Ni3Si in Pm-3m, L12 structure, in shear on (111) along [11-2], other stresses relaxed
functional: r²SCAN
remark: past the first instability in r2SCAN
E$_{strain}$ at shear strain γ = 21%: 88.1 meV/atom

tetragonal TaAl$_{3}$ in I4/mmm, #139, D0₂₂, shear (001)/[110], all other stress components relaxed
functional: r²SCAN
remark: past the first instability in r2SCAN
E$_{strain}$ at shear strain γ = 21%: 218.7 meV/atom
E$_{strain}$ at shear strain γ = 24.5%: 278.5 meV/atom
E$_{strain}$ at shear strain γ = 28%: 337.9 meV/atom
E$_{strain}$ at shear strain γ = 31.5%: 396.9 meV/atom
E$_{strain}$ at shear strain γ = 35%: 454.9 meV/atom

cubic PtAl$_{2}$ in Fm$\bar{3}$m, #225, fluorite lattice, pulled along [110], free to deform laterally and in shear
functional: r²SCAN
remark: past the first instability in r2SCAN
deformation energy ΔE at 17.5% strain in tension: 231.1 meV/atom

Co in P63/mmc, in shear on (10-10) along [0001], other stresses relaxed
functional: GGA-PBEsol
E$_{strain}$ at shear strain γ = 10.9%: 37.8 meV/atom
E$_{strain}$ at shear strain γ = 11.4%: 40.0 meV/atom
E$_{strain}$ at shear strain γ = 12.2%: 44.2 meV/atom
E$_{strain}$ at shear strain γ = 14%: 50.3 meV/atom

tetragonal SiO$_{2}$ in P4$_{2}$/mnm, #136, rutile-type structure, uniaxial tension along [110], other stresses relaxed
functional: r²SCAN
deformation energy ΔE at 1% strain in tension: 1.4 meV/atom
deformation energy ΔE at 2.5% strain in tension: 8.2 meV/atom

Ru in P6$_{3}$/mmc, #194, ordered alloy formed by replacing 1 out of every 16 Ru atoms with Co, neutral Ru$_{15}$Co supercell, space group P$\bar{6}$m2, uniaxial tension along [0001], all other stress components relaxed
functional: r²SCAN
deformation energy ΔE at 1% strain in tension: 2.2 meV/atom
deformation energy ΔE at 2.5% strain in tension: 13.6 meV/atom
deformation energy ΔE at 5% strain in tension: 52.0 meV/atom
deformation energy ΔE at 7.5% strain in tension: 110.8 meV/atom
deformation energy ΔE at 8.8% strain in tension: 145.6 meV/atom
deformation energy ΔE at 9.3% strain in tension: 161.5 meV/atom

tetragonal NbAl$_{3}$ in I4/mmm, #139, D0₂₂, shear (110)/[1$\bar{1}$0], all other stress components relaxed
functional: r²SCAN
remark: past the first instability in r2SCAN
E$_{strain}$ at shear strain γ = 19.2%: 139.3 meV/atom
E$_{strain}$ at shear strain γ = 20.2%: 151.1 meV/atom
E$_{strain}$ at shear strain γ = 21%: 161.6 meV/atom
E$_{strain}$ at shear strain γ = 21.9%: 172.8 meV/atom
E$_{strain}$ at shear strain γ = 22.8%: 183.4 meV/atom
E$_{strain}$ at shear strain γ = 24.5%: 203.4 meV/atom